Calculated properties

| Formula | Space group | Case | Method | Remark | ⁷⁵As isotropic hyperfine coupling constant a_iso [MHz] | ⁷⁵As anisotropic hyperfine constant b (A∥ = a + 2b) [MHz] |
|---|---|---|---|---|---|---|
| zinc-blende gallium arsenide | - | V_{Ga}, charge -1, spin 1, about C3v symmetry, nucleus: As with 3 Ga at 2.44 to 2.46 Å, with the most spin, mean of 3 alike | r2SCAN on HSE06 geometries | probably depends on the cell's size; the isotropic part lacks core polarization; in a test radical the isotropic part was over 25% off the all-electron value | 182 | 52.4 |
| wurtzite GaN | P63mc | As on N's site next to a vacancy of N, charge 0, spin 1/2, about Cs symmetry, nucleus: As with 4 Ga at 2.27 to 2.31 Å, part of the defect, 3.56 Å from the atom with the most spin | HSE06 | the isotropic part lacks core polarization; in a test radical the isotropic part was over 25% off the all-electron value | -21.1 | -1.61 |
| low quartz (silica) | - | As_{Si}-Ge_{Si} associate, charge 0, spin 1/2, about C1 symmetry, nucleus: As with 4 O at 1.73 to 1.86 Å, part of the defect and with the most spin | PBEsol on HSE06 geometries | this charge is never the stable one; the isotropic part lacks core polarization; in a test radical the isotropic part was over 25% off the all-electron value | 3742 | 61.6 |
| C | Fd-3m | As on C's site next to a vacancy of C, charge 0, spin 1/2, about C2h symmetry, nucleus: As with 6 C at 1.99 to 2.02 Å, part of the defect, 2.01 Å from the atom with the most spin | r2SCAN on HSE06 geometries | the isotropic part lacks core polarization; in a test radical the isotropic part was over 25% off the all-electron value | -161 | 10.2 |
| wurtzite aluminum nitride | - | As_{N}, charge +2, spin 1, about Cs symmetry, nucleus: As with 4 Al at 2.31 to 2.49 Å, part of the defect and with the most spin | HSE06 | the isotropic part lacks core polarization; in a test radical the isotropic part was over 25% off the all-electron value | 11.6 | -105 |
| α-Al2O3 | R-3c | As on O's site, charge 0, spin 1/2, about C2 symmetry, nucleus: As with 4 Al at 2.15 to 2.28 Å, part of the defect and with the most spin | r2SCAN on HSE06 geometries | the isotropic part lacks core polarization; in a test radical the isotropic part was over 25% off the all-electron value | 13.5 | 263 |
| 4H-silicon carbide | - | As_{Si}-V_{C} associate, 4H polytype, charge 0, spin 1/2, on the hexagonal site of Si and the quasi-cubic site of C, about Cs symmetry, nucleus: As with 3 C at 1.97 to 2.01 Å, part of the defect, 3.07 Å from the atom with the most spin | PBEsol on HSE06 geometries | the isotropic part lacks core polarization; in a test radical the isotropic part was over 25% off the all-electron value | 15.6 | -3.45 |
| β-silicon nitride | P6₃/m | As_{N}, charge -1, spin 1/2, on the N site with 3 Si at a mean 1.74 Å, about C1 symmetry, nucleus: As with 3 Si at 2.15 to 2.25 Å, part of the defect, 2.25 Å from the atom with the most spin | DD-PBE0 on HSE06 geometries | this charge is never the stable one; the isotropic part lacks core polarization | 11.1 | 2.14 |
| monoclinic zirconium dioxide | P2₁/c | As_{O}, charge +2, spin 1/2, on the O site with 3 Zr at a mean 2.09 Å, about C1 symmetry, nucleus: As with 1 O at 1.90 Å and 3 Zr at 2.58 to 2.86 Å, part of the defect and with the most spin | PBEsol on HSE06 geometries | this charge is never the stable one; the isotropic part lacks core polarization; in a test radical the isotropic part was over 25% off the all-electron value | 180 | 186 |
| diamond cubic silicon | - | As_{Si}-Pt_{Si} associate, charge -1, spin 1, about C3v symmetry, nucleus: As with 3 Si at 2.37 Å and 1 Pt at 2.42 Å, part of the defect, 2.42 Å from the atom with the most spin | PBEsol on HSE06 geometries | the ground state is unsure; sensitive to the k-mesh; the isotropic part lacks core polarization; in a test radical the isotropic part was over 25% off the all-electron value | -17.8 | -0.65 |
| wurtzite zinc oxide | - | As_{Zn}, charge +2, spin 1/2, about C3v symmetry, nucleus: As with 4 O at 1.79 to 1.86 Å, part of the defect and with the most spin | DD-PBE0 on HSE06 geometries | this charge is never the stable one; the isotropic part lacks core polarization | 4834 | 23.2 |